Calculated properties

SnZrHf2Se8 (#1); PET-MAD-S 1.6 (machine-learned potential) (remark: doubtful: the cell and its end members may not have kept one structure); energy of mixing from HfZrSe4 and HfSnSe4 in the Pc structure: 5.779 meV/atom